Computed values

Cs<sub>2</sub>PaU<sub>3</sub>O<sub>12</sub> in R-3m
functional: r²SCAN
spin polarization of the current: 100 %

Rb<sub>3</sub>Li<sub>2</sub>RhF<sub>9</sub> in P-3m1
functional: r²SCAN
CBM effective mass: 23.00 mₑ

Ba<sub>2</sub>SrSiO in P4/mmm
functional: r²SCAN+rVV10
density of states at the Fermi energy: 0.018 per eV per atom

CsDyMo2O8 in P2/c
functional: r²SCAN
avg. Bader charge (Cs): 0.92 e
avg. Bader charge (Dy): 2.29 e
avg. Bader charge (Mo): 2.74 e
avg. Bader charge (O): -1.09 e

triclinic C₁₄H₁₁CdClN₄S in P1̄
functional: r²SCAN+rVV10
formation energy per atom: -0.07 eV/atom

Mg<sub>6</sub>PdAg<sub>2</sub> in P-3m1
functional: r²SCAN
electric field gradient V<sub>zz</sub> at Pd: 0.91 ×10²¹ V/m²
quadrupole asymmetry parameter for palladium: 0.00
modulus of the palladium nuclear quadrupole coupling e²Qq/h: 14.5 MHz
frequency of the uppermost Pd NQR line: 4.34 MHz
electric field gradient V<sub>zz</sub> at Ag: -0.63 ×10²¹ V/m²
quadrupole asymmetry parameter for silver: 0.00

TaV<sub>2</sub>Ga in P4/mmm
functional: r²SCAN
dip position in the reflection spectrum: 440 nm
reflectivity at the dip: 49 %

ZnNb<sub>4</sub>Te<sub>8</sub> in F-43m
functional: r²SCAN+rVV10
CBM effective mass: 1.80 mₑ